DFT results

## Al10CoTa (R-3)
PET-OMat-S (machine-learned potential) results
single-crystal elastic constant C44: 58.81 GPa

## strontium magnesium fluoride (SrMgF4) (Cmc2_1)
PBE0@PBE results
theoretical direct gap E_g,dir: 9.706 eV

## Ag3Ni3Sn2 (Pmm2), uniaxial strain ∥ [001]: +1.6%
MACE-MPA-0 (machine-learned potential) results
strain energy per atom: 0.456 meV atom⁻¹
uniaxial stress σ (positive in tension): 0.554 GPa

## ScTe10V, atomically thin sheet
PBE results
DOS near E_F (about ±0.2 eV): 0.383 states/eV per atom
spin polarisation near the Fermi level: 34.42 %
largest atomic spin magnetic moment: 1.129 μB

## AsGa3PSb (P3m1)
PBEsol results
cell length a: 4.057 angstrom
lattice constant c: 9.965 angstrom
ρ: 5.105 g/cm3
nearest-neighbor distance averaged over all atoms: 2.434 angstrom
shortest Ga–neighbor distance in the first coordination shell: 2.363 angstrom
longest Ga–neighbour distance in the first coordination sphere: 2.643 angstrom

## CO8Si2Sn (C2)
MACE-MPA-0+D3(BJ) (machine-learned potential) results
remark: without LO-TO splitting
maximum zone-center phonon frequency (no LO-TO splitting): 1113 cm^-1

## Ni2PdSn (Fm-3m)
PBE results
ΔE_f: -0.2 eV atom⁻¹

## AuSn2 (Fm-3m)
LDA results
DOS near E_F (about ±0.2 eV): 0.533 states/eV per atom

## CGePbSe (P3m1)
LDA results
ΔE_f: 0.4 eV atom⁻¹

## spinel tin nitride (Fd-3m)
r²SCAN results
remark: doubtful
hole conductivity effective mass (directional harmonic mean): 0.831 m_0

## GePd4Si3 (Pm), biaxial ε_∥ = -3%, (010) plane
LAK results
DOS near E_F (about ±0.2 eV): 0.208 states/eV per atom

## AsBaPSn2 (P4mm)
PET-MAD-S 1.6 (machine-learned potential) results
volume per atom: 35 Å³/atom

## GeO3Zr (Pm-3m)
LDA results
theoretical bandgap: 1.4 eV

## AlGa2Sb3 (P3m1)
MACE-MPA-0+D3(BJ) (machine-learned potential) results
G_VRH: 25.85 GPa
isotropic Young's modulus in the Voigt–Reuss–Hill (VRH) scheme: 67.35 GPa
single-crystal elastic constant C11: 99.35 GPa
single-crystal elastic constant C12: 39.79 GPa
single-crystal elastic constant C13: 31.75 GPa
single-crystal elastic constant C33: 106.3 GPa

## B11 CuTi
PBEsol results
theoretical bandgap: 0.0 eV

## GeSi (R-3m), biaxial ε_∥ = +0.5%, (0001) plane
Tersoff (force field) results
strain energy per atom: 0.660 meV atom⁻¹
avg. in-plane stress (+ = tension): 0.987 GPa